Ba-doped SrTiO3 perovskite (3 Ba replacing Sr per 8 f.u.), single SQS, relaxed to zero stress by r2SCAN+rVV10 (remark: not checked against measurements) → total energy minus the combined energy of 0.625 SrTiO3 and 0.375 BaTiO3, each in the perovskite structure 16.3 meV per formula unit